Computed values

With a collision-limit estimate on PBE0-D3(BJ), we obtain for the gas-phase reaction TaMeCl4 → TaMeCl3 + Cl (remark: not checked against measurements) a log10 k∞ (s⁻¹), upper bound, 200 °C of -23.5, a log10 k∞ (s⁻¹), upper bound, 300 °C of -16.4 and a log10 k∞ (s⁻¹), upper bound, 400 °C of -11.3.